First-principles data

Compound, Symmetry, System, Theory, Remark, Result
β-Si3N4(0001) with surface densities of 6.0 nm⁻² for NH2 and 6.0 nm⁻² for NH, -, "band of the skeletal bend at CH bonded to two C and Ru (mixed with the skeletal bend at Ru bonded to six C and N; skeletal bend at C bonded to O and Ru; the lower in wavenumber of 2 such; 2 modes per cell) at the reacting site after the step Ru(chd)(CO)3 → Ru(chd)(CO)2* + CO (chd = 1,3-cyclohexadiene), 1.5 nm² cell", r2SCAN+rVV10, such values missed their lab check in r2SCAN+rVV10; the product may have lower forms, ω_harm (intensity-weighted mean) 546 cm^-1; harmonic frequency ω of the deuterated analog (D for H) 513 cm^-1
clean Mo(110), -, "band of the symmetric stretch of H bonded to Mo and Si (mixed with the antisymmetric stretch of H bonded to Mo and Si; one mode per cell) at the reacting site after the step SiH3* → SiH2* + H* (earlier: SiH4 dissociates at its bond to H), 1.1 nm² cell", rev-vdW-DF2, such values missed their lab check in r2SCAN+rVV10; the product may have lower forms, ν̃_harm 1518 cm^-1
amorphous InGaZnO4 with 6.9 OH per nm², -, "band of the rock of CH3 bonded to C (mixed with the C-C stretch of CH3 bonded to C; the lower in wavenumber of 2 such; one mode per cell) at the reacting site before the step O-H* + O-SiH2(NEt2)* → (O)2SiH2* + HNEt2 (earlier: SiH2(NEt2)2 binds at O-H and loses NEt2 as HNEt2), 1.2 nm² cell", r2SCAN+rVV10, "such values missed their lab check in r2SCAN+rVV10; one small patch, and a learned potential made the glass", ν̃_harm 1095 cm^-1; harmonic frequency ω of the deuterated analog (D for H) 917 cm^-1
OH-terminated α-Al2O3(0001) with 15.3 bridging OH nm⁻², -, "band of the O-H stretch of hydrogen-bonded OH bonded to two Al and Ru (the higher in wavenumber of 2 such; one mode per cell) at the reacting site after the step O-H* + RuCp2 → O-Ru(C5H5)* + CpH, 1.4 nm² cell", r2SCAN+rVV10, such values missed their lab check in r2SCAN+rVV10; the product may have lower forms, ν̃_harm 3644 cm^-1; harmonic frequency ω of the deuterated analog (D for H) 2653 cm^-1
cubic Sc2O3, -, "N dopant on an O site, charge +2, C1 symmetry, local vibrational mode: the only one, mainly a stretch of O-N", PBEsol at r2SCAN's lattice, "its lab check passed, but had no case like this", ν_harm 1059 cm^-1
α-cristobalite SiO2(101) surface with 4.9 single silanol groups per nm², -, "band of the antisymmetric C-H stretch of CH3 bonded to Hf (2 modes per cell) at the reacting site after the step O-H* + Hf(MeCp)2Me(OMe) → O-Hf(MeCp)Me(OMe)* + MeCpH, 1.6 nm² cell", rev-vdW-DF2, such values missed their lab check in r2SCAN+rVV10; the product may have lower forms, ω_harm (intensity-weighted mean) 2985 cm^-1
zinc-blende GaAs, F-43m, "B on Ga's site next to Zn on Ga's site, charge -1, Cs symmetry, local vibrational mode: the highest of 3", PBEsol at r2SCAN's lattice, -, "harmonic mode frequency ω (64-site supercell, Brillouin zone sampled at one point) 527 cm^-1"
Si(100)-(2×1):H with one H bonded to each Si of every dimer, -, "band of the Si-H stretch of SiH bonded to three Si (3 modes per cell) at the reacting site before the step Si-H* + CoCp2 → Si-C5H5* + CoH(C5H5), 1.2 nm² cell", DFT-PBEsol, -, ω_harm (intensity-weighted mean) 2096 cm^-1
hydroxyl-terminated monoclinic HfO2(-111) with 2.3 terminal and 2.3 bridged OH per nm², -, "band of the O-H stretch of OH bonded to Hf (one mode per cell) at the reacting site before the step O-H* + Ru(EtCp)(dmpd) → O-Ru(EtCp)* + Hdmpd (dmpd = 2,4-dimethylpentadienyl), 1.3 nm² cell", r2SCAN+rVV10, such values missed their lab check in r2SCAN+rVV10, ν̃_harm 3809 cm^-1; 0→1 transition wavenumber (Morse oscillator estimate) 3623 cm^-1; harmonic frequency ω of the deuterated analog (D for H) 2772 cm^-1
otherwise clean Si0.75Ge0.25(001)-2×1, -, "band of the bend of SiH bonded to three Si (2 modes per cell) at the reacting site before the step Cl* + H* → HCl(g) (at neighbouring atoms of two dimers in one row (Si-Cl and Si-H)), 2.4 nm² cell", DFT-PBEsol, -, ω_harm (intensity-weighted mean) 577 cm^-1
zinc-blende CdTe, F-43m, "Cl on Te's site next to interstitial H, charge 0, Cs symmetry, local vibrational mode: the 3rd highest of 4, a bend or wag of H across its bonds to Cd and Cd", DFT-r2SCAN, -, "ν_harm 448 cm^-1; harmonic mode frequency ω (64-site supercell, Brillouin zone sampled at one point) 441 cm^-1; harmonic frequency with the defect's H replaced by D 319 cm^-1"
2H-WSe2, -, "P-vacancy pair (P_Se–V_W), 2H polytype, at the measured lattice, charge -2, C1 but nearly Cs symmetry, local vibrational mode: the 2nd highest of 2", DFT-r2SCAN, the ground state's spin is unsure; may depend on the cell's size and k-points; may lie within the host's longitudinal optical band, ν_harm 328 cm^-1
clean Ru(0001), -, "band of the antisymmetric Mo-F stretch of F bonded to Mo and Ru (the higher in wavenumber of 2 such; one mode per cell) at the reacting site after the step MoF6 → MoF5* + F*, 1.0 nm² cell", r2SCAN+rVV10, such values missed their lab check in r2SCAN+rVV10; the product may have lower forms, ν̃_harm 458 cm^-1
cubic BAs, F-43m, "vacancy of As next to interstitial H, charge +1, C3v symmetry, local vibrational mode: the highest of 3 found about its light atoms, mainly a stretch of B-H", PBEsol at r2SCAN's lattice, -, "harmonic mode frequency ω (64-site supercell, Brillouin zone sampled at one point) 2344 cm^-1"
tungstenite (WS2), No. 194, "Cl-H pair (Cl_S–H_i), 2H polytype, at the measured lattice, charge -1, Cs symmetry, local vibrational mode: the 2nd highest of 5", DFT-HSE06, -, ν_harm 1365 cm^-1
"fluorinated wurtzite ZnO(10-10), with 11.9 F per nm²", -, "band of the symmetric Zn-F stretch of F bonded to two Zn (4 modes per cell), 1.3 nm² cell", rev-vdW-DF2, such values missed their lab check in r2SCAN+rVV10, ω_harm (intensity-weighted mean) 423 cm^-1
cubic Y2O3, Ia-3, "N on O's site next to Si on Y's site, charge -2, C1 symmetry, local vibrational mode: the 2nd highest of 3, mainly a stretch of O-Si", PBEsol at r2SCAN's lattice, "its lab check passed, but had no case like this", ν_harm 673 cm^-1
clean TiN(100), -, "gain peak (mostly the C-H stretch of CH3 bonded to Si) in the infrared difference spectrum (after less before, reacting groups only, field normal to the surface, 20 cm-1 line width) of the step SiMe3Cl → SiMe3* + Cl*, 1.2 nm² cell", r2SCAN+rVV10, such values missed their lab check in r2SCAN+rVV10; the product may have lower forms, ν̃_harm 3041 cm^-1
alpha-SnO, -, "F-H pair (F_O–H_i), charge 0, C2 but nearly C2v symmetry, local vibrational mode: the 2nd highest of 3", RPBE at r2SCAN's lattice, -, ν_harm 704 cm^-1
(10-10) face of AlN whose topmost Al atoms each carry one NH2 and whose topmost N atoms each carry one H, -, "band of the Al-N stretch of NH2 bonded to Al (2 modes per cell) at the reacting site after the step N-H* + Hf(NMe2)4 → N-Hf(NMe2)3* + HNMe2, 0.9 nm² cell", DFT-PBEsol, the product may have lower forms, ω_harm (intensity-weighted mean) 713 cm^-1
clean Rh(111), -, "band of the bend of CH bonded to two C and Rh (mixed with the in-plane vibration of H bonded to three Rh; the 6th highest in wavenumber of 6 such; 5 modes per cell) at the reacting site before the step C5H5* + H* → CpH (earlier: CpH dissociates at a bond to H), 1.0 nm² cell", r2SCAN+rVV10, such values missed their lab check in r2SCAN+rVV10, ω_harm (intensity-weighted mean) 793 cm^-1; harmonic frequency ω of the deuterated analog (D for H) 584 cm^-1
"mixed adlayer of H2S, SH and H on sphalerite-structure ZnS(110), formed by adsorbing one molecule per top-layer Zn and dissociating a third of the molecules", -, "band of the S-H stretch of hydrogen-bonded SH2 bonded to Zn (the lower in wavenumber of 2 such; one mode per cell) at the reacting site before the step S-H* + MoO2Cl2 → S-MoO2Cl* + HCl, 1.2 nm² cell", DFT-PBEsol, -, ν̃_harm 1997 cm^-1
zircon-type HfSiO4, -, "B-Si pair (B_Si–Si_Hf), charge -2, Cs symmetry, local vibrational mode: the 3rd highest of 3, in a phonon gap", DFT-r2SCAN, "its lab check passed, but had no case like this", ν_harm 779 cm^-1; ω_harm (defect B: ¹¹B → ¹⁰B) 797 cm^-1
GaP, -, "N-vacancy pair (N_P–V_Ga), charge -3, C3v symmetry, local vibrational mode: the highest of 2, 2-fold degenerate", RPBE at r2SCAN's lattice, -, "harmonic mode frequency ω (64-site supercell, Brillouin zone sampled at one point) 614 cm^-1"